crystal; case; method; remark; activation energy for reaction out of the adsorbed state from the Arrhenius equation at 400 °C [eV]; log10(k/s⁻¹) from the adsorbed state at 400 °C; log10 of the rate constant of the reverse reaction in s⁻¹ at 400 °C; Arrhenius-form activation energy for release of the gaseous product from the surface at 400 °C [eV]; log10(k_des/s⁻¹) of the gaseous product at 400 °C; decadic logarithm of the reaction probability per incident molecule at 400 °C
a-SiO2 with a surface OH coverage of 4.1 per nm²; "reaction O-H* + MoO2Cl2 → O-MoO2Cl* + HCl at a full inhibitor layer of ethanol (bound by EtOH + OH* → C2H5O* + H2O; 3.4 per nm²), less one molecule per cell,, supercell area 1.45 nm², p_gas = 10 Pa"; transition-state theory on HSE06-D3(BJ)//r2SCAN+rVV10; "not checked against measurements; one patch of a glass that a learned potential made; the slab has a lower form; with estimated vibrations"; 0.74; 7.7; 8.5; 0.42; 12.0; -4.3